DFT results

Formula  Functional  r(C···H) of the scissile bond in the transition structure [Å]  Magnitude of the imaginary vibrational wavenumber at the saddle point, slab kept rigid [cm⁻¹]  q_Bader(ads) at the TS [e]  ZPE correction to the forward barrier [eV]
breakup of surface-bound CH3CH2CH2CH into surface-bound CH3CH2CH2C and H fragments on (021)-oriented, Si-terminated C49 TiSi2 (crystal axes chosen so that a < c < b)  rev-vdW-DF2  1.64  885  -1.50  -0.15
Ru(10-11) surface reaction cyclo[CH2CH2CHCHCH]* → HCp* + H* (HCp = cyclopentadiene)  rev-vdW-DF2  1.52  861  -0.40  -0.10